Simulation summary

Within the study of doping limits (r²SCAN+rVV10, against HSE06's band edges), In₂GeTe (I4̄2d, #122) is found to have an n-type Fermi-level pinning position below the conduction band edge of -0.40 eV and a p-type doping limit above the VBM of 0.15 eV. The (105) face of GaTi₄Si₇ (I4̄m2, #119) was studied in r²SCAN, where its E_surf equals 1.83 J m-2. The (100) surface of Ni2Si (Pnma) (no spin) was studied in r²SCAN, where its workfunction equals 4.84 eV. Measurements on Ni2Si (Pnma) find a work function of 4.94 eV. Within r²SCAN+rVV10, the (100) face of Pb₂K₂Te₃ (C2/c, #15) is found to have an E_surf of 0.32 J m-2. Within r²SCAN, W₃B₂ (P4/mbm, #127) is found to have a density of 16.58 g/cm³, a ΔE vs. competing phases of 34 meV/atom, a cohesion energy of 7.53 eV/atom and a D(E_F) of 0.40 per eV per atom. LaAgC₂O₆ (Pmc2₁, #26) was studied in HSE06, where its formation energy per atom equals -1.89 eV/atom. The (100) face of Sc₃Si (P4₂/n, #86) was studied in r²SCAN, where its workfunction equals 3.35 eV. BiSbTeSe2 (R3m) was studied in r²SCAN+rVV10, where its average volume per atom equals 30.0 Å³ per atom.